Computed values

Formula  Space group  System  Theory  Formation energy [eV per atom]
Hf₃P₄Zr  P3m1, #156  -  r²SCAN  -1.47
BaS₂Sb₂Te₂  Pnma, #62  -  r2SCANh  -0.76
BaCuScTe₃  Cmcm, #63  -  HSE06+D3  -1.41
IrTa  P4/mmm, #123  -  r²SCAN  -0.65
caesium tantalate  Pmma, #51  -  r²SCAN  -2.76
CaCoO₄Sm  I4mm, #107  -  r²SCAN  -2.73
GeLi₂O₆Te  R3, #146  ISPIN = 1  r²SCAN  -1.68
CrGeNaS₄  Pm, #6  -  r²SCAN  -0.87
CaLiN₂Y  P3m1, #156  -  r2SCAN+rVV10  -1.22
Hf₃Sb  I4̄, #82  -  r²SCAN  -0.44
AcKO₂  R3̄m, #166  -  HSE  -2.59
La2Si3B  Imm2  -  r2SCAN+rVV10  -0.61